First-principles data

Q: What does r²SCAN, initial state alone give for wurtzite-stannite copper cadmium germanium selenide (element: Cu)?
A: The mean Cu 2p3/2 core-electron binding energy (CEBE) neglecting final-state effects is 931.38 eV and the range of initial-state Cu 2p3/2 binding energies across sites is 0.00 eV.